DFT results

2D TaOF2 (monolayer, NbOI2 prototype) (second-lowest form kept from a search in a 2×1 cell, on the polar form's lattice, space group Pmmm) was studied in r²SCAN+rVV10 (remark: not checked against measurements; it has no polar well; only roughly relaxed, and may have returned to the polar or another known form), where its total energy minus that of the polar form equals 0.0 meV per 8-atom cell, its magnitude of the vacuum-level difference across it equals 0.00 V and its separation of the two outermost atomic planes equals 3.19 Å.
Within PBEsol, a single NbOI2-type layer of TaOFCl placed with F at the top and Cl at the bottom (zero polar displacement, variable-cell relaxed) (remark: not checked against measurements; it has no polar well) is found to have a total energy minus that of the polar form of 0.01 meV per 8-atom cell.
2D HfOCl2 (monolayer, NbOI2 prototype) (PE phase, fixed FE cell) was studied in r²SCAN+rVV10 (remark: not checked against measurements; it has no polar well), where its total energy minus that of the polar form equals 0.0 meV per 8-atom cell.
2D NbOF2 (monolayer, NbOI2 prototype) (PE phase, fixed FE cell) was studied in HSE06 on r²SCAN+rVV10 geometries (remark: not checked against measurements), where its total energy minus that of the polar form equals 30.29 meV per 8-atom cell.